DFT results

rhombohedral Sc2InAl2N5 (R3m)
functional: AM05
theoretical max. energy gap near EF: 0.777 eV
theoretical ε(lowest unoccupied) − ε(highest occupied): 0.777 eV

diamond (C)
functional: PBE+D2
theoretical bandgap energy: 4.2 eV
lab value: band gap 5.5 eV (diamond, 300 K)

monoclinic In2Ga2AlP2As3 (Cm)
functional: PET-OMAD-S (machine-learned potential)
mean atomic volume: 24 Å^3/atom

NiCu (C2/m), (001) surface, 12.6 Å film
functional: DFT (LDA)
surface energy σ: 2.4 J/m^2

tetragonal SrPd2As2 (I4/mmm)
functional: DFT-PBE
electronic density of states near the Fermi level (within about 0.4 eV): 0.435 states/eV per atom

trigonal Mg2CdZnO4 (P3m1), (11-20) face, film thickness 8.4 Å
functional: DFT-PBE
conduction band minimum below the vacuum level: 4.1 eV

trigonal MoSeTe (P3m1)
functional: PBE+D3(BJ)
enthalpy of formation: -0.5 eV atom⁻¹

cubic LiPdAl2 (Fm-3m), Ag_Li, 1 in every 8 substituted
functional: DFT-r2SCAN
remark: doubtful
energy of substitution: 1.1 eV

triclinic Bi2V2O7Cl (P1), dopants on mutually distant sites
functional: PET-OMat-S+D3(BJ) (machine-learned potential)
pair interaction energy (negative = attractive): -0.530 eV

CuPt-ordered Ga2PAs (R3m), neutral As vacancy, 28-atom cell, from the pure elements
functional: PBEsol+D3
remark: doubtful: it includes the strain energy of another functional's geometry
energy of formation: 2.6 eV

monoclinic HgZnSe2O8 (Pm)
functional: DFT-PBEsol
mean atomic volume: 13 Å^3/atom

tetragonal SnBi (I-4m2), (100) face, film thickness 15.5 Å
functional: DFT-PBEsol
work function Φ: 4.1 eV

monoclinic GaAl5N6 (Cm), neutral Ga_i, 36-atom supercell, elemental reference states
functional: DFT-r2SCAN
energy of formation: 10.3 eV

monoclinic In5Sb4Bi (Cm)
functional: TPSS
theoretical ε(lowest unoccupied) − ε(highest occupied): 0.000 eV

WMoS2Te2 (P3m1), neutral Mo-on-W antisite, 24-atom cell, from the pure elements
functional: DFT (LDA)
remark: doubtful: it includes the strain energy of another functional's geometry
energy of formation: -0.4 eV

ZrSi2 (Cmcm), (001) surface, 7.4 Å film
functional: DFT-PBE
work function Φ: 4.3 eV
lab value: ZrSi2 (Cmcm): work function 3.8 eV (298 K)

tetragonal BaSr2Ti3O9 (P4/mmm), neutral O_i, 30-atom host supercell
functional: DFT-r2SCAN
remark: doubtful: the cell's symmetry or starting geometry may have kept it from a lower structure
maximum site-projected spin moment: 1.130 μB

monoclinic Cd2HgTe3 (Pm), Zn_Cd (site 4 of 4), 1 in every 8 substituted
functional: DFT-PBEsol
energy of substitution: 0.0 eV

tetragonal K3TaO8 (I-42m), neutral V_O (5-fold site), 24-atom supercell, elemental reference states
functional: SevenNet-0 (machine-learned potential)
energy of formation: -0.3 eV

hexagonal WSiC2 (P63mc), (11-20) face, film thickness 4.7 Å
functional: DFT-PBE
average nearest-neighbor distance: 1.881 Å
film thickness (nucleus to nucleus): 3.226 Å
shortest interatomic distance: 1.823 Å

trigonal Rb2SnF6 (P-3m1), (10-10) face, film thickness 21.4 Å
functional: DFT-PBEsol
remark: doubtful: it includes the strain energy of another functional's geometry
surface energy σ: 0.2 J/m^2

Ge5Si3C2 (Cm)
functional: DFT-PBE
shortest interatomic distance: 1.938 Å

monoclinic Ga3As2Sb (Cc), (010) face, film thickness 10.7 Å
functional: BLYP
theoretical minimum direct energy gap: 0.833 eV

TiMoCS (P-6m2), (11-20) surface, 8.0 Å film
functional: DFT-PBEsol
electronic density of states near the Fermi level (within about 0.2 eV): 0.621 states/eV per atom